According to a learned potential, on a structure that the potential relaxed and DFT didn't, Al₂SnTe₄ (Pc) has a mean atomic volume of the structure optimised with a machine-learned potential and not with DFT of 33.76 Å³ per atom, an energy of formation ΔE_f from a machine-learned interatomic potential at the geometry optimized with that potential rather than DFT of -0.417 eV atom⁻¹ and a ΔE_MLIP vs. competing phases (MLIP-relaxed, not DFT-relaxed) of 77 meV atom⁻¹. According to a learned potential, on a structure that the potential relaxed and DFT didn't, NaAlGeO4 (P-6) has a mean atomic volume of the structure optimised with a machine-learned potential and not with DFT of 9.22 Å³ per atom, an energy of formation ΔE_f from a machine-learned interatomic potential at the geometry optimized with that potential rather than DFT of -2.526 eV atom⁻¹ and a ΔE_MLIP vs. competing phases (MLIP-relaxed, not DFT-relaxed) of 69 meV atom⁻¹. According to a learned potential, on a structure that the potential relaxed and DFT didn't, NiBeSi (Pnma) has a mean atomic volume of the structure optimised with a machine-learned potential and not with DFT of 10.17 Å³ per atom, an energy of formation ΔE_f from a machine-learned interatomic potential at the geometry optimized with that potential rather than DFT of -0.280 eV atom⁻¹ and a ΔE_MLIP vs. competing phases (MLIP-relaxed, not DFT-relaxed) of 101 meV atom⁻¹. At the a learned potential, on a structure that the potential relaxed and DFT didn't level, LaB2N3 (R3m) shows a mean atomic volume of the structure optimised with a machine-learned potential and not with DFT of 11.61 Å³ per atom, an energy of formation ΔE_f from a machine-learned interatomic potential at the geometry optimized with that potential rather than DFT of -1.198 eV atom⁻¹ and a ΔE_MLIP vs. competing phases (MLIP-relaxed, not DFT-relaxed) of 237 meV atom⁻¹. At the a learned potential, on a structure that the potential relaxed and DFT didn't level, Pt₂SiSn (Pmn2₁) shows a mean atomic volume of the structure optimised with a machine-learned potential and not with DFT of 16.77 Å³ per atom, an energy of formation ΔE_f from a machine-learned interatomic potential at the geometry optimized with that potential rather than DFT of -0.588 eV atom⁻¹ and a ΔE_MLIP vs. competing phases (MLIP-relaxed, not DFT-relaxed) of 36 meV atom⁻¹. At the a learned potential, on a structure that the potential relaxed and DFT didn't level, Mn2SO5 (I41/amd) shows a mean atomic volume of the structure optimised with a machine-learned potential and not with DFT of 12.16 Å³ per atom, an energy of formation ΔE_f from a machine-learned interatomic potential at the geometry optimized with that potential rather than DFT of -1.888 eV atom⁻¹ and a ΔE_MLIP vs. competing phases (MLIP-relaxed, not DFT-relaxed) of 51 meV atom⁻¹. According to a learned potential, on a structure that the potential relaxed and DFT didn't, Li₁₄O₁₃Si₃ (P1) has a mean atomic volume of the structure optimised with a machine-learned potential and not with DFT of 9.16 Å³ per atom, an energy of formation ΔE_f from a machine-learned interatomic potential at the geometry optimized with that potential rather than DFT of -2.558 eV atom⁻¹ and a ΔE_MLIP vs. competing phases (MLIP-relaxed, not DFT-relaxed) of 66 meV atom⁻¹. According to a learned potential, on a structure that the potential relaxed and DFT didn't, La3Nb3Mo7S23 (C2/m) has a mean atomic volume of the structure optimised with a machine-learned potential and not with DFT of 18.76 Å³ per atom, an energy of formation ΔE_f from a machine-learned interatomic potential at the geometry optimized with that potential rather than DFT of -1.341 eV atom⁻¹ and a ΔE_MLIP vs. competing phases (MLIP-relaxed, not DFT-relaxed) of 31 meV atom⁻¹.